ωB97X-D3(BJ) gives gaseous BF3(OMe2)⁺ (doublet, in loosely held pieces, cation of: (dimethyl ether)trifluoroboron) a minimum interatomic separation between B and F of 1.307 Å and a B–O interatomic distance of 4.283 Å. ωB97X-D3(BJ) predicts that gaseous BF2(NH3)⁻ (singlet, in loosely held pieces, anion of: amminedifluoroboron) has a minimum interatomic separation between B and F of 1.389 Å and a B–N interatomic distance of 3.527 Å. ωB97X-D3(BJ) gives gaseous BF3(SMe2)⁺ (doublet, in loosely held pieces, cation of: (dimethyl sulfide)trifluoroboron) a minimum interatomic separation between B and F of 1.306 Å and a B–S interatomic distance of 4.286 Å. PBE0-D3(BJ) predicts that gaseous BF2(OH) has a min. d(B-F) (central atom–ligand) of 1.317 Å, a r_max(B–F), central atom to ligand of 1.327 Å, a distance from the central B to the ligand O atom of 1.346 Å, an IAO atomic charge at the B centre of 0.95 e and a q(B) of the central atom from Bader analysis of 2.45 e.